Q: What does HSE06@PBE give for GeSn2N4 in Pm?
A: The theoretical band gap is 1.34 eV.